Compound, Space group, Case, Theory, Remark, Formation energy [eV per atom]
Cu4PtAg4, "I4/mmm, No. 139", -, r2SCAN, -, 0.04
MgPb4Se5, "C2/m, No. 12", -, HSE06, -, -0.74
Zr2I2BrCl, "P1, No. 1", -, LDA, doubtful: it includes the strain energy of another functional's geometry, -1.54
Au2SnSb, "R-3m, No. 166", -, PET-OMAD-S (machine-learned potential), -, -0.05
BaIrPtS6, P312, -, SCAN, doubtful: it includes the strain energy of another functional's geometry, -0.64
YAgZrS4, "Imma, No. 74", -, HSE06, -, -1.64
LaTlI, "P-3m1, No. 164", "two-dimensional structure, 1 layer", LDA, -, -1.16
MoAl4, "I4/m, No. 87", -, TM, doubtful: it includes the strain energy of another functional's geometry, -0.22
Al2SeSTe, Cc, -, MS0, -, -0.92
Pb2CdSTe2, "P-3m1, No. 164", -, PBEsol, -, -0.39
TaPt2Se2S3Te, "Cm, No. 8", -, LDA, doubtful: it includes the strain energy of another functional's geometry, -0.59
Hf3AuCu2Zn3, "P-62m, No. 189", -, r2SCAN, -, -0.31